Calculated properties

CaBi2O6 (calcium bismuth oxide) (P-31m) was studied in mTASK, where its computed energy band gap equals 2.63 eV.

A neutral S monovacancy (V_S) (site 6 of 6) in a sheet of TaSn3S6Se2 (36-atom cell) was studied in DFT-PBEsol, where its work function equals 5.17 eV.

A (1 1 0) slab of Cs4TlCl5 (cesium thallium chloride) (I4) (15.1 Å film) was studied in hybrid DFT (HSE06), where its electron affinity (EA) equals 0.68 eV.

Within SevenNet-l3i5 (machine-learned potential), a substitutional Fe dopant (Fe_Ti) in alpha-Ti (1 in 36) is found to have a substitution energy E_sub of -0.20 eV.

Within GLLB-SC, Mg4HgSeTe4 (I-4) is found to have a conduction-band effective mass of 0.24 m0.

B5P2AsSb2(0 1 0) surface (Imm2) (6.8 Å film) was studied in DFT (r2SCAN), where its ionisation energy equals 4.95 eV.

A (001)-oriented film of intermetallic CoNi2Al2 (about 7 Å thick (on the ordered crystal's own axes), with Cu for the outermost Ni) was studied in TASK, where its density of electronic states g(E) within roughly 0.2 eV on either side of the Fermi level equals 0.333 states/eV per atom, its spin polarisation in the vicinity of the Fermi level equals 35.24 % and its largest single-site spin moment (m_max) equals 0.472 Bohr magnetons.

Within hybrid DFT (HSE06), Rh substituting for Si in Mg2SiO4 (Cmc21) (1 in 6) (remark: doubtful: it includes the strain energy of another functional's geometry) is found to have a substitution energy E_sub of 6.09 eV.

intermetallic Pd3Ag8 (C2/m) was studied in PET-OMat-S (machine-learned potential), where its lowest q = 0 optical phonon frequency ν_opt (minus sign if imaginary) equals 53.42 cm⁻¹.

Within MS1, a (1 0 0) slab of NaAg2Cl3 (sodium silver chloride) (I4/mmm) (3.9 Å film) (remark: doubtful: it includes the strain energy of another functional's geometry) is found to have an E_surf of 0.24 J m-2.

Neutral Te on the Zn site (Te_Zn) (next to 4 S) in Cd3Zn2S4Te (Imm2) (30-atom cell, from the pure elements) was studied in DFT (r2SCAN), where its formation energy equals 3.39 eV.

Within hybrid DFT (HSE06), a neutral Sr monovacancy (V_Sr) in Sr2LaTaO6 (strontium lanthanum tantalum oxide) (P21/c) (40-atom cell, from the pure elements) (remark: doubtful: two programs disagree under PBEsol) is found to have a formation energy of 8.18 eV.

Te substituting for I in AgCu2I4 (I-4) (1 in 20) was studied in DFT (r2SCAN), where its density of electronic states g(E) within roughly 0.4 eV on either side of the Fermi level equals 0.749 states/eV per atom.

Within DFT (LDA), intermetallic CaMgYZn(1 1 0) surface (F-43m) (7.8 Å film) is found to have a work function of 3.48 eV.

Within DFT-PBEsol, CsVS2O8 (P-3) is found to have a largest single-site spin moment (m_max) of 1.619 Bohr magnetons.

A Ta-for-Ba substitution (Ta_Ba) in cubic BaFeO3 (Pm-3m) (1 in 8) was studied in DFT-PBEsol, where its unit-cell edge length a equals 3.886 Å, its ⟨d⟩ from the doped site to its 12 NNs equals 2.529 Å and its volume change per atom equals -0.446 %.